DFT results

1. hydroxyl-covered monoclinic ZrO₂(1̄11) with a bridging OH density of 4.5 × 10¹⁴ cm⁻², surface Zr atom (bonded to 6 O, and to O of the adsorbate; 1.5 Å below the adsorbate-free surface's top heavy atom) beside intact adsorbed acetic acid, θ = 0.75 nm⁻²: HSE06 ΔSCF on r2SCAN+rVV10 geometries (remark: its lab check passed, but had no case like this; its calibration, in a metal, may not carry over; at best metastable, as a reacted form is lower; a bond of the surface opens; less sure for a transition metal in a compound) Zr 3d5/2 BE (vs. E_vac of the adsorbate-free surface, one-point calibration to experiment) 186.23 eV
2. α-cristobalite SiO2(101) with 2.4 OSiMe3 and 2.4 OH per nm², Zr atom (bonded to 4 Cl, and to O of the surface) of intact adsorbed ZrCl4, coverage 0.61 per nm²: HSE06 ΔSCF on r2SCAN+rVV10 geometries (remark: its lab check passed, but had no case like this; one of several forms of this termination; its calibration, in a metal, may not carry over; less sure for a transition metal in a compound) Zr 3d5/2 BE (vs. E_vac of the adsorbate-free surface, one-point calibration to experiment) 187.89 eV